Calculated properties

LDA gives witherite (barium carbonate) an enthalpy of formation of -2.57 eV atom⁻¹. Experimentally, it has a formation enthalpy of -1216.3 kJ/mol (witherite, 298 K).

PBE0 gives monoclinic H3PO4 (orthophosphoric acid) in #14 an enthalpy of formation of -1.60 eV atom⁻¹. When it is measured, the formation enthalpy is -1279 kJ/mol, or -1.657 eV/atom (298.15 K).

r2SCANh gives hcp elemental ruthenium in #194 a C33 of 733 GPa, a C44 of 215 GPa and a C66 of 224 GPa. Experiment gives it a C33 of 624 GPa (hexagonal, single crystal, 298 K), a C44 of 189.2 GPa (hexagonal, single crystal, 293 K, ultrasonic) and a C66 of 187.4 GPa (hexagonal, single crystal, 298 K).

r2SCAN0 predicts that monoclinic CuCd(SeO3)2 in #14 has an enthalpy of formation of -1.00 eV atom⁻¹.